Zn2InAl3O8 (R-3m) | WC (remark: doubtful: it includes the strain energy of another functional's geometry) | energy of formation: -2.36 eV per atom
Rb2SnGeBr6 (P4/mmm), using the Rb2SnGeI6 cell parameters | DFT (PBEsol) | mean distance to the nearest neighbour: 3.130 Å | mean distance from the Br site to its 2 nearest neighbours: 2.999 Å
Ge2SSe, isolated sheet, uniaxially strained by +2% along a shortest lattice vector | hybrid DFT (HSE06) | calculated band gap: 1.49 eV
W2TeSe3, isolated sheet | optB88-vdW (remark: doubtful) | electron affinity: 3.93 eV
MgCdNF (P3m1) | MACE-MPA-0 (machine-learned potential) | lowest optical phonon at the zone centre (negative if imaginary): 66.26 cm⁻¹
Hf2Zr2C3As (R-3m) | DFT (PBEsol) | density: 9.566 g/cm³ | mean distance to the nearest neighbour: 2.337 Å | lattice constant a: 3.361 Å | lattice constant c: 34.62 Å | mean distance from the As site to its 6 nearest neighbours: 2.716 Å
CuSn2ZnO4 (Imm2), at 3 GPa | rev-vdW-DF2 | volume: 15.5 Å³ per atom
BaCuGaP2 (I-4m2) | SevenNet-0 (machine-learned potential) | bulk modulus: 49 GPa
calcium carbonate (Pnma), under uniaxial strain of -1% in the [001] direction | DFT (PBE) (remark: doubtful) | hole mass (harmonic mean over directions): 2.801 m_e
Ga6InAlN8 (P-42m), +1% biaxial strain in the (001) plane | DFT (PBEsol) | strain normal to the (001) plane: -1.141 %
MnFeSeTe (Pmm2) | rev-vdW-DF2 | density of states within about 0.2 eV of the Fermi level: 0.582 states/eV per atom | mean Fermi velocity: 3.318 10⁵ m/s | spin polarisation near the Fermi level: 15.91 % | largest spin moment on one atom: 2.097 μB
GeSn2N4 (I-42d) | PBE0@PBE | calculated band gap: 2.02 eV